Simulation summary

At the scalar-relativistic PBE0 level, the isolated neutral Li–Y diatomic system (lowest electronic state found, head-on collision, vs. center-of-mass energy) (remark: not checked against measurements) shows a classical turning point at 1000 eV of 0.3068 Å and a classical turning point at 3000 eV of 0.1764 Å.
At the RPBE level, H2O2 adsorbed on the clean Mo(110) surface (coverage 0.89 per nm², reacted: split into 2 × OH (on Mo), 1 O-O bond opened) (remark: the same calculation in r2SCAN+rVV10 missed its lab check) shows an energy of reactive adsorption from the gas phase, negative for exothermic adsorption of -5.33 eV.
At the rev-vdW-DF2 level, SiI3OH(a) → SiI2OH(a) + I(a) on the Si-terminated (112) face of the tetragonal polymorph of WSi2 (remark: this method missed its lab check) shows an activation energy from the adsorbed reactant of 0.18 eV and a transition-state level on the energy profile, with the gas-phase reactant as zero of -0.64 eV.
According to PBE0-D3(BJ)//ωB97X-D3(BJ), the gas-phase dissociative electron attachment e⁻ + SbH2(NHMe) → SbH(NHMe)⁻ + H (remark: not checked against measurements) has a thermochemical threshold at 0 K of 1.55 eV.
At the LAK on r²SCAN geometries level, a Zn atom (bonded to 4 O; 3.48 Å from the defect) (the lower in coupling of 2 such) at an O vacancy (charge 0; the missing O was bonded to 3 Ga; nearest metals Ga at 1.4 Å, Ga at 1.7 Å, Ga at 1.9 Å, Zn at 3.5 Å and Zn at 3.5 Å) in amorphous In-Ga-Zn oxide (In:Ga:Zn = 1:3:2) (remark: such values missed their lab check; a learned potential made the glass) shows a C_Q (e²qQ/h) of ⁶⁷Zn of 7.6 MHz.
At the RPBE//rev-vdW-DF2 level, IrCl2* → IrCl* + Cl* on Ir(111) (remark: a bond is so stretched that an adsorbate may be little more than its pieces) shows an activation energy from the adsorbed reactant of 0.15 eV.
At the PBEsol on r²SCAN geometries level, Sn on N's site at the I1 stacking fault on (0001) in GaN [P63mc] (charge -1) (remark: not checked against measurements) shows a dopant segregation energy at the site closest to the fault plane, taken from the side of the polar fault with the lower dopant energy, negative values meaning segregation is favored of -0.034 eV.
According to transition-state theory on ωB97M-V//PBE0-D3(BJ), the gas-phase reaction La(OEt)3 + H2O → La(OH)(OEt)2 + EtOH (remark: not checked against measurements; the saddle lies below the separated products; the reactants first form a complex; the barrier from the reactants' complex may be much higher) has a base-10 logarithm of the per-molecule reaction rate in s⁻¹ at 400 °C and p(co-reactant) = 100 Pa of 6.8.
At the RPBE ΔSCF on r²SCAN+rVV10 geometries level, a surface Ti atom (bonded to H and 8 Si, and to Si of the adsorbate; 0.1 Å above the adsorbate-free surface's top heavy atom; one of 3 alike) beside intact adsorbed Si2H6 on clean (001) face of TiSi2 in the C54 structure (surface coverage 0.64 nm⁻²) (remark: its lab check passed, but had no case like this; the thin slab distorts; the surface is metastable, as it has a lower form; partly dissociated, with a bond stretched by over 18%; at best metastable, as a reacted form is lower) shows a Ti 2p3/2 relative binding energy (substrate line set to zero) of 0.50 eV.
According to DFT-LDA, wurtzite Al0.67Sc0.33N with Lu on 8.33% of the cation sites (stress-free, one quasi-random Al28Sc16Lu4N48 cell) (remark: the same calculation in r2SCAN+rVV10 missed its lab check) has an electronic dielectric constant in the basal plane of 5.61 and an ε∞ parallel to c of 5.90.
At the RPBE level, interstitial O at the coincidence interface of tetragonal MoSi2(110) with Ru(0001) (one solute atom per 1.24 nm², matched at 7:19 surface cells, rotated by 4.2°, Ru strained by 1.6% and 1.3%) (remark: the same calculation in r2SCAN missed its lab check; an idealized interface, with no sites tried inside the Ru; the conductor would break within itself first) shows a Rice-Wang change in work of separation per solute atom, solute on the MoSi2 fracture surface (negative if embrittling) of -3.23 eV.
According to r²SCAN, a substitutional C impurity at the Ga site (C_Ga) in corundum-type Ga2O3 (net charge +1, off-centre C in the optimised geometry) has a distance r(C–O) to the 3 nearest O atoms adjacent to C or to its site before relaxation of 1.30 Å, a longitudinal force constant between C and each of the 3 nearest O atoms neighboring it or its starting site of 28.7 eV/Å², a length of the 4th to 6th shortest C···O contacts among O atoms neighboring C or its site before relaxation of 2.87 Å and a stretching constant k(C–O) for the 4th–6th nearest O among atoms neighboring C or its starting site of -0.6 eV/Å².
According to one-shot HSE06 on r²SCAN+rVV10 orbitals and geometries, a freestanding (001)-oriented tetragonal ZrO2 (P42/nmc) thin film with a thickness of 2 cation layers (Miller indices based on a 3.6 × 3.6 × 5.2 Å unit cell, relaxed in-plane lattice constants, areas taken before relaxation, unpassivated) (remark: not checked against measurements) has a specific surface energy (mean of both faces) of 0.6 J/m2, a total energy relative to the bulk m-phase (P21/c) of 570.5 meV per cation and an energy of the parent bulk crystal relative to the bulk monoclinic (P21/c) phase of 96.6 meV per cation.
According to RPBE, the Al adatom on Al-terminated Os2Al3-type Ru2Al3(101) (ideal cut, lowest-energy termination) (remark: not checked against measurements; this ideal face wouldn't be stable in equilibrium; uses lower magnetic states in which it wasn't relaxed) has an effective formation energy E_f,eff at T = 300 °C, referenced to the stoichiometric bulk of -0.23 eV.
According to r²SCAN+rVV10, a neutral P atom on N's site in clean (11-20) AlN (A_cell = 1.07 nm²) has a mean length of the P atom's bonds to the host (in the top atomic layer) of 2.33 Å, a mean length of the P atom's bonds to the host (in the second atomic layer) of 2.23 Å, a mean length of the P atom's bonds to the host (in the third atomic layer) of 2.21 Å, a mean length of the P atom's bonds to the host (in the fourth atomic layer) of 2.19 Å and a mean length of the P atom's bonds to the host (in the fifth atomic layer) of 2.19 Å.
At the r²SCAN+rVV10 level, the reaction O-H* + Hf(NMe2)4 → O-Hf(NMe2)3* + HNMe2 (Hf(NMe2)4 = tetrakis(dimethylamido)hafnium) at a full inhibitor layer of methanethiol (bound by MeSH + OH* → CH3S* + H2O; 3.3 per nm²), less one molecule per cell, on OH-terminated amorphous HfO2 (6.7 OH nm⁻²) (in-plane cell area 1.19 nm²) (remark: one patch of a glass that a learned potential made) shows a Bader partial charge on the reacting O atom in the transition-state structure of -1.34 e, a Bader partial charge on the reacting H atom in the transition-state structure of 0.57 e, a Bader partial charge on the reacting Hf atom in the transition-state structure of 2.39 e and a Bader partial charge on the reacting N atom in the transition-state structure of -1.25 e.
According to CCSD(T)//PBE0-D3(BJ), the gas-phase reaction Bi(tBu)Cl2 → BiCl2 + tBu (remark: not checked against measurements) has a bond dissociation enthalpy (BDE) at 298 K of 200.6 kJ/mol.
According to ωB97M-V//ωB97X-D3(BJ), gaseous Ta(NtBu)(NMe2)⁻ (anion of: (tert-butylimido)(dimethylamido)tantalum) has a ground-state multiplicity of 2.
According to LAK + defect scattering theory, interstitial F (F_i) in Ni2Si [Pnma, #62] (remark: not checked against measurements) has a Δρ0,avg/c in the dilute limit of 24.6 μΩ cm per at.%.
According to PBEsol ΔSCF on HSE06 geometries, a Ga atom (bonded to 4 N at 1.95 to 1.96 Å; 1.0 Å into the GaN from the interface at the Ga face (0001) of GaN) in a stack of coherently strained Al0.25Ga0.75N on GaN(0001) (remark: atoms' shifts narrowly missed their lab check; one small model of the interface; the alloy is an ordered stand-in) has a ΔEB(Ga 2p) referenced to the average line position inside the GaN of 0.06 eV, an initial-state component of the gallium 2p chemical shift from the mean peak position inside the GaN of 0.05 eV and a final-state part of the Ga 2p CLS (vs. GaN interior mean) of 0.01 eV.
At the transition-state theory with Eckart tunneling on PW6B95-D3(BJ)//ωB97X-D3(BJ) level, the gas-phase reaction HfCpCl3 + SiH(OSiH3)3 → Hf(Si(OSiH3)3)CpCl2 + HCl (second reactant: a molecular model of a hydride; surface modeled: silica) (remark: not checked against measurements; another of the model's groups binds in the highest saddle, which may lie too low) shows a log₁₀[k∞(100 °C)/(cm³ molec⁻¹ s⁻¹)] of -43.6, a log₁₀[k∞(200 °C)/(cm³ molec⁻¹ s⁻¹)] of -37.9, a log₁₀[k∞(300 °C)/(cm³ molec⁻¹ s⁻¹)] of -34.2 and a log₁₀[k∞(400 °C)/(cm³ molec⁻¹ s⁻¹)] of -31.5.
According to ωB97M-V//r²SCAN+rVV10, TiCl4 adsorbed on a full inhibitor layer of butanethiol (bound by BuSH + OH* → C4H9S* + H2O; 2.7 per nm²) on OH-terminated amorphous TiO2 (4.1 OH nm⁻²) (in-plane cell area 1.46 nm²) (remark: not checked against measurements; one patch of a glass that a learned potential made) has an E_ads of the molecule (negative = bound) of -1.70 eV.
According to LAK ΔSCF on r²SCAN geometries, an O atom (of a hydroxyl; neighbours Ga at 1.92 Å (which has 5 O), In at 2.27 Å (6 O); H at 0.978 Å; 0.98 Å from the defect) at interstitial H (charge -1; as a hydroxyl; nearest metals Ga at 2.3 Å, Ga at 2.6 Å, Ga at 2.7 Å, In at 2.8 Å and Ga at 3.1 Å) in indium gallium oxide (amorphous, 1 In per 2 Ga) (remark: a learned potential made the glass; metals trap two of the electrons, and in HSE06 such forms are almost never as stable as charge +1; includes a lasting rearrangement of the glass; without the cell's charged background, about 0.2 eV higher per unit of positive charge) has an O 1s core-level binding energy shift relative to the O average in the defect-free film of 0.71 eV.
At the ωB97M-V//r²SCAN+rVV10 with a CCSD(T) cluster correction level, the reaction SiMe3(NMe2) → SiMe3* + NMe2* (opening one of the surface's Si-O bonds; SiMe3(NMe2) = (dimethylamino)trimethylsilane) on amorphous SiO2 dried to 1.4 free OH per nm², with strained Si atoms exposed (in-plane cell area 1.45 nm²) (remark: not checked against measurements; one patch of a glass that a learned potential made; the slab has a lower form) shows a ΔEr for forming the adsorbed products from the non-interacting reactants of -3.65 eV.